First-principles data

According to PBE0-D3(BJ)//ωB97X-D3(BJ), the gas-phase dissociation SiF2(NiPr2) → SiF(NiPr2) + F (remark: not checked against measurements) has a bond cleavage energy at 0 K of 4.51 eV.

At the ωB97M-V//ωB97X-D3(BJ) level, the removal of one hydrogen atom from an isolated AlH3(AsH3) molecule to leave AlH2(AsH3) (remark: not checked against measurements) shows a bond cleavage energy at 0 K of 3.68 eV.

According to PBE0-D3(BJ)//ωB97X-D3(BJ), the removal of one chlorine atom from an isolated IrHCl2 molecule to leave IrHCl (remark: not checked against measurements) has a bond cleavage energy at 0 K of 3.86 eV.

According to PBE0-D3(BJ)//ωB97X-D3(BJ), the gas-phase dissociation MoCl2(NCMe)2 → MoCl2(NCMe) + MeCN (NCMe: acetonitrile) (remark: not checked against measurements) has a bond cleavage energy at 0 K of 0.67 eV.

At the B2GP-PLYP-D3(BJ)//ωB97X-D3(BJ) level, vapor-phase Mo(C2H4)(CO)2 splitting into neutral Mo(C2H4)(CO) and CO fragments (remark: not checked against measurements; a ground state's spin is unsure) shows a bond cleavage energy at 0 K of 2.58 eV.

According to ωB97M-V//ωB97X-D3(BJ), the gas-phase dissociation VCl3(SMe) → VCl3 + SMe (remark: not checked against measurements) has a bond cleavage energy at 0 K of 2.01 eV.

According to CCSD(T)//ωB97X-D3(BJ), the gas-phase dissociation SiMe2(NH2)2 → SiMe(NH2)2 + CH3 (remark: not checked against measurements) has a bond cleavage energy at 0 K of 3.97 eV.

According to B2GP-PLYP-D3(BJ)//ωB97X-D3(BJ), the gas-phase dissociation Si(allyl)Me3 → Si(allyl)Me2 + CH3 (remark: not checked against measurements) has a bond cleavage energy at 0 K of 3.83 eV.

At the r²SCAN-D4//ωB97X-D3(BJ) level, vapor-phase HfCl(OH) splitting into neutral HfCl and OH fragments (remark: not checked against measurements; the spin-orbit correction may lower a closed shell slightly too much) shows a bond cleavage energy at 0 K of 5.78 eV.

According to ωB97M-V//ωB97X-D3(BJ), the removal of one bromine atom from an isolated SnF2Br2 molecule to leave SnF2Br (remark: not checked against measurements) has a bond cleavage energy at 0 K of 2.94 eV.

At the PBE0-D3(BJ)//ωB97X-D3(BJ) level, the gas-phase dissociation MoCl3(OiPr) → MoCl3 + OiPr (remark: not checked against measurements) shows a bond cleavage energy at 0 K of 3.33 eV.

According to B2GP-PLYP-D3(BJ)//ωB97X-D3(BJ), the gas-phase dissociation ZnCpMe → ZnMe + Cp (remark: not checked against measurements) has a bond cleavage energy at 0 K of 3.09 eV.

At the ωB97M-V//ωB97X-D3(BJ) level, the gas-phase dissociation HfF4(NHMe2) → HfF3(NHMe2) + F (remark: not checked against measurements) shows a bond cleavage energy at 0 K of 7.06 eV.

According to r²SCAN-D4//ωB97X-D3(BJ), the gas-phase dissociation Si(vinyl)3 → Si(vinyl)2 + C2H3 (remark: not checked against measurements) has a bond cleavage energy at 0 K of 3.16 eV.

At the r²SCAN-D4//ωB97X-D3(BJ) level, the removal of one hydrogen atom from an isolated RuO2H2 molecule to leave RuO2H (remark: not checked against measurements) shows a bond cleavage energy at 0 K of 3.02 eV.

At the B2GP-PLYP-D3(BJ)//ωB97X-D3(BJ) level, the gas-phase dissociation InMe3(PH3) → InMe2(PH3) + CH3 (remark: not checked against measurements) shows a bond cleavage energy at 0 K of 2.73 eV.

According to ωB97M-V//ωB97X-D3(BJ), vapor-phase Fe(CO)4(NH3) splitting into neutral Fe(CO)3(NH3) and CO fragments (remark: not checked against measurements; the double hybrid and the other functionals disagree) has a bond cleavage energy at 0 K of 0.94 eV.

According to PBE0-D3(BJ)//ωB97X-D3(BJ), the gas-phase dissociation SiBr(OMe)2 → Si(OMe)2 + Br (remark: not checked against measurements) has a bond cleavage energy at 0 K of 2.24 eV.

At the ωB97M-V//ωB97X-D3(BJ) level, the gas-phase dissociation nPrOH → nPr + OH (parent molecule: 1-propanol) (remark: not checked against measurements) shows a bond cleavage energy at 0 K of 3.98 eV.

At the B2GP-PLYP-D3(BJ)//ωB97X-D3(BJ) level, the removal of one bromine atom from an isolated SiFCl2Br molecule to leave SiFCl2 (remark: not checked against measurements) shows a bond cleavage energy at 0 K of 3.98 eV.

According to ωB97M-V//ωB97X-D3(BJ), the gas-phase dissociation SiEt(NMe2)3 → Si(NMe2)3 + C2H5 (remark: not checked against measurements) has a bond cleavage energy at 0 K of 3.84 eV.

According to CCSD(T)//ωB97X-D3(BJ), the gas-phase dissociation TaF3(NH2) → TaF2(NH2) + F (remark: not checked against measurements) has a bond cleavage energy at 0 K of 5.67 eV.

According to ωB97M-V//ωB97X-D3(BJ), the gas-phase dissociation HfCl2(OEt) → HfCl(OEt) + Cl (remark: not checked against measurements; the spin-orbit correction may lower a closed shell slightly too much) has a bond cleavage energy at 0 K of 5.03 eV.

At the r²SCAN-D4//ωB97X-D3(BJ) level, the gas-phase dissociation SiBr(OMe) → Si(OMe) + Br (remark: not checked against measurements) shows a bond cleavage energy at 0 K of 3.97 eV.